Calculated properties

According to PET-OMat-S (machine-learned potential), As2 Sr1 V1 [I4/mmm] has an elastic constant C44 of 37.97 GPa.